| Crystal | Case | Method | Remark | Electron barrier (interface that the polarization points away from) [eV] | Electron barrier (interface that the polarization points toward) [eV] | Hole barrier (interface that the polarization points away from) [eV] | Hole barrier (interface that the polarization points toward) [eV] |
|---|---|---|---|---|---|---|---|
| Al(111)/w-Al0.67Sc0.33N(0001)/Al(111) capacitor in short circuit | 8 cation planes thick, ordered alloy with zigzag chains of the rarer cation, fcc Al strained to fit the film, abrupt single-domain model, with 1/3 F added for each outermost cation at its top interface, polarized away from the top interface | PBEsol with a finer k-mesh on r2SCAN+rVV10 geometries | the same calculation in HSE06 missed its lab check; an electrode reconstructed | 1.35 | 0.74 | 1.29 | 1.90 |
| a shorted capacitor of tetragonal (P4mm) PbZr0.5Ti0.5O3 (001) between SrO-ended SrRuO3(001) electrodes | 17 cation planes thick, ending in (Zr,Ti)O2, ordered alloy, cubic perovskite SrRuO3 strained to fit the film, abrupt single-domain model | r2SCAN+rVV10 | the same calculation in HSE06 missed its lab check; sensitive to spin; a band edge is near the Fermi level in r2SCAN+rVV10, so carriers may spill into the film | 2.23 | 0.17 | 0.61 | 2.67 |
| zero-bias MIM junction of FE Hf0.5Zr0.5O2(001) (Pca2_1) with Mo(110) on both sides | 8 cation planes thick, ordered alloy, bcc Mo strained to fit the film, single domain, polarization counted from cubic fluorite, with Si in place of all the outermost cations at its top interface, polarized away from the top interface | r2SCAN+rVV10 | the same calculation in HSE06 missed its lab check | 1.50 | 1.48 | 3.15 | 3.17 |
| tetragonal P4mm KNbO3(001) ferroelectric capacitor with Pd(001) electrodes under short-circuit boundary conditions | 16 cation planes thick, ending in NbO2 below and KO above, fcc Pd strained to fit the film, abrupt single-domain model, polarized toward the top interface | RPBE on r2SCAN+rVV10 geometries | the same calculation in HSE06 missed its lab check; carriers spilled into the film in r2SCAN+rVV10, so barriers and fields reflect a pinned band edge, not the interface | -0.11 | 0.38 | 1.76 | 1.27 |